HSE run on Mg2 O8 Pt1 Sn2 in #12 finished: net magnetic moment = 0.00 μB/atom